With SOGGA11, we obtain for a neutral P interstitial in Na3Ba3PBi2 (#157) (27-atom cell) (remark: doubtful) a net spin magnetic moment per cell of 0.003 μ_B and a highest spin moment of any atom of 0.000 μ_B.
Calculations on a substitutional Nb impurity at the Mg site (site 2 of 2) in Mg2SiO4 (#164) (1 in 12) with PBEsol+SOC yield a net spin magnetic moment per cell of 2.999 μ_B, a highest spin moment of any atom of 2.023 μ_B and a maximum magnitude of the site-projected orbital moment of 0.036 μ_B.
With r2SCAN+D3(BJ), we obtain for a substitutional P impurity at the Se site (site 1 of 2) in ordered MoS1.5Se0.5 (#160) (1 in 6) (remark: doubtful) a net spin magnetic moment per cell of 0.000 μ_B and a highest spin moment of any atom of 0.000 μ_B.
Calculations on a substitutional Br impurity at the O site (site 1 of 2) in AlScO3 perovskite (1 in 24) with DFT-HSE06 yield a net spin magnetic moment per cell of 1 μ_B.
Calculations on a substitutional Hg impurity at the In site in AlGaInN3 (#9) (1 in 6) with DFT-PBEsol yield a net spin magnetic moment per cell of 0.963 μ_B and a highest spin moment of any atom of 0.149 μ_B.
Calculations on a neutral Rb interstitial in Rb2ZnGe (Cmcm) (32-atom cell) with DFT-r2SCAN (remark: doubtful) yield a net spin magnetic moment per cell of 0.240 μ_B and a highest spin moment of any atom of 0.010 μ_B.
Calculations on a neutral Na-on-S antisite defect in Na2SO3 (#147) (36-atom cell) with HLE16 yield a net spin magnetic moment per cell of 3 μ_B and a highest spin moment of any atom of 0.931 μ_B.
With MS0, we obtain for a substitutional Pb impurity at the Au site in AuKTe (#194) (12.5% Pb) (remark: doubtful: the moment doesn't fit the electron count, so bands are partly filled on this k-mesh) a net spin magnetic moment per cell of 0.555 μ_B and a highest spin moment of any atom of 0.129 μ_B.